Simulation summary

tantalum digermanide (TaGe2) (space group No. 62); SOGGA; density of states within about 0.4 eV of the Fermi level 0.470 states/eV per atom
AlAu7 (space group No. 2); PBEsol; volume 16.8 Å³/atom
GaMnHfC (space group No. 187); PBEsol; density 9.916 g/cm³; mean distance to the nearest neighbour 2.232 Å; lattice constant a 3.090 Å; mean distance from the Hf site to its 3 nearest neighbours 2.228 Å
Ru2Ge (space group P63/mmc); r2SCAN; net magnetic moment 0.45 μB/atom
Ru2SrBaO6 (space group No. 194), at 4 GPa; r2SCAN; volume 12.7 Å³/atom
Bi2CdSn2 (space group No. 139); PET-OMat-S (machine-learned potential); volume 31.0 Å³/atom
CuPt2Co (space group No. 123); EAM (force field) (remark: without LO-TO splitting); highest zone-center phonon frequency 245 cm-1
MnSr3O (space group No. 221); vdW-DF2; net magnetic moment 0.79 μB/atom
V3Mg2O8 (space group No. 12), -3% biaxial strain in the (001) plane; HSE06; largest spin moment on one atom 0.978 μB; energy relative to the unstrained cell 14.54 meV/atom; mean in-plane stress, positive in tension -7.338 GPa
CaInCl3 (space group R3m); PBEsol; volume 30.7 Å³/atom
CuRu4 (space group No. 71), -2.4% biaxial strain in the (001) plane; PET-OMat-S (machine-learned potential); volume 13.1 Å³/atom
Mg4HgSe2Te3 (space group No. 160), +1.6% uniaxial strain along [11-20], other dimensions held; r2SCAN; mean electron effective mass 0.15 m_e
CsLiO8BrCl (space group R3m); GW (G₀W₀@PBEsol); calculated smallest direct gap 6.593 eV; median energy of the optical transitions 15.24 eV
NbRuCoAl9 (space group R3); PBEsol; formation energy -0.26 eV/atom
GaIn3S4Te2 (space group No. 8); r2SCAN; formation energy -0.58 eV/atom
Y4CoIrPd (space group P2/m); PBEsol; density of states within about 0.4 eV of the Fermi level 0.581 states/eV per atom; shear modulus (Hill average) 35.64 GPa; Young's modulus (Hill average) 94.70 GPa; Poisson's ratio (Hill average) 0.329; longitudinal speed of sound in a polycrystal 4.223 km/s; transverse speed of sound in a polycrystal 2.134 km/s